First-principles data

- Ru(chd)(CO)3 adsorbed on Al/Ru-terminated RuAl(110), chd: 1,3-cyclohexadiene: RPBE//rev-vdW-DF2 (remark: the same calculation in rev-vdW-DF2 missed its lab check on binding energies) ΔG_ads (harmonic approximation, 200 °C, 10 Pa) 0.26 eV, ΔG_ads (harmonic approximation, 300 °C, 10 Pa) 0.59 eV, ΔG_ads (harmonic approximation, 400 °C, 10 Pa) 0.93 eV
- adsorbed cyclo-C(CO)CHCHCHCH on the (100) surface of iridium: optB88-vdW//rev-vdW-DF2 (remark: the same calculation in rev-vdW-DF2 missed its lab check on binding energies) ΔG_ads (harmonic approximation, 200 °C, 10 Pa) -2.46 eV, ΔG_ads (harmonic approximation, 300 °C, 10 Pa) -2.16 eV, ΔG_ads (harmonic approximation, 400 °C, 10 Pa) -1.87 eV
- CH3C(CH2)CH3 adsorbed on Al-terminated Ni2Al3(10-11): r2SCAN+rVV10//rev-vdW-DF2 (remark: the same calculation in rev-vdW-DF2 missed its lab check on binding energies) ΔG_ads (harmonic approximation, 200 °C, 10 Pa) -0.25 eV, ΔG_ads (harmonic approximation, 300 °C, 10 Pa) 0.02 eV, ΔG_ads (harmonic approximation, 400 °C, 10 Pa) 0.29 eV
- HiPr-amd adsorbed on Al/Cu-terminated θ-CuAl2(101), HiPr-amd: N,N'-diisopropylacetamidine: optB88-vdW//rev-vdW-DF2 (remark: the same calculation in rev-vdW-DF2 missed its lab check on binding energies) ΔG_ads (harmonic approximation, 200 °C, 10 Pa) -0.03 eV, ΔG_ads (harmonic approximation, 300 °C, 10 Pa) 0.27 eV, ΔG_ads (harmonic approximation, 400 °C, 10 Pa) 0.56 eV